Calculated properties

BaSrTaNbO7 (P1) / SG4 (remark: doubtful: it includes the strain energy of another functional's geometry) / E_mix (ref. Sr2TaNbO7 and Ba2TaNbO7, both Cm): 10.04 meV atom⁻¹